Simulation summary

D022 VPd₃, -2% biaxial strain in the (001) plane | HSE06 (remark: doubtful: the run may have ended in a false, metastable or unconverged electronic or spin state) | density of states N(E) averaged over approximately EF ± 0.2 eV 0.330 states/eV per atom | spin polarisation in the vicinity of the Fermi level 14.14 % | highest spin moment of any atom 1.294 Bohr magnetons | average in-plane normal stress (+ tensile, − compressive) -5.211 GPa
tetragonal Nb₅Ru in P4/mmm, no. 123 | AM05 | density of states N(E) averaged over approximately EF ± 0.2 eV 0.790 states/eV per atom
Hg2CuTi-type Ti₂CoGa | LDA | density of states N(E) averaged over approximately EF ± 0.2 eV 1.068 states/eV per atom | avg. Fermi velocity vF 1.480 10⁵ m/s | spin polarisation in the vicinity of the Fermi level 74.13 % | highest spin moment of any atom 1.067 Bohr magnetons
ScPdNi4 in F-43m, +1.5% uniaxial strain along [110] | r2SCAN | density of states N(E) averaged over approximately EF ± 0.2 eV 1.073 states/eV per atom | strain energy per atom 1.962 meV atom⁻¹ | uniaxial stress (tension positive) 3.241 GPa
tetragonal Lu₃GaAlN₅ in I4mm, no. 107, on the lattice of Sc3GaAlN5 | MS-B86bl | density of states N(E) averaged over approximately EF ± 0.2 eV 0.013 states/eV per atom
cubic LiZrRuAs in F-43m, no. 216, on the lattice of LiZrRuSb | LDA | density of states N(E) averaged over approximately EF ± 0.2 eV 0.060 states/eV per atom
hexagonal Zr₃Rh₂In₃ in P-62m, no. 189 | rVV10 | density of states N(E) averaged over approximately EF ± 0.2 eV 0.472 states/eV per atom
tetragonal SrZn₂GaSi in I4mm, no. 107 | MS0 | density of states N(E) averaged over approximately EF ± 0.2 eV 0.236 states/eV per atom
YMn2Ga2C in P4/mmm, -3% uniaxial strain along [100] | HISS | density of states N(E) averaged over approximately EF ± 0.2 eV 0.287 states/eV per atom | spin polarisation in the vicinity of the Fermi level -6.22 % | highest spin moment of any atom 3.516 Bohr magnetons | strain energy per atom 9.039 meV atom⁻¹ | uniaxial stress (tension positive) -6.112 GPa
cubic SrLaCdIn in F-43m, no. 216 | r2SCAN-L | density of states N(E) averaged over approximately EF ± 0.2 eV 0.625 states/eV per atom | avg. Fermi velocity vF 3.731 10⁵ m/s
tetragonal Mg₂NbPd₃ in P4/mmm, no. 123 | r2SCAN | density of states N(E) averaged over approximately EF ± 0.2 eV 0.416 states/eV per atom | unscreened plasma energy averaged over polarisation directions 5.179 eV | in-plane Drude plasma frequency 5.109 eV | Drude ħω_p (c-axis component) 5.317 eV | ⟨ρλ⟩ (orientational average) 12.60 10⁻¹⁶ Ω m² | bulk resistivity × MFP, basal plane 12.42 10⁻¹⁶ Ω m²
NbPdZn2 in P4/mmm | HSE06 | density of states N(E) averaged over approximately EF ± 0.2 eV 0.282 states/eV per atom | avg. Fermi velocity vF 6.868 10⁵ m/s | polycrystalline shear modulus in the Voigt-Reuss-Hill approximation 49.76 GPa | modulus of elasticity (Hill average) 134.3 GPa | elastic constant C11 227.2 GPa | elastic constant C12 93.69 GPa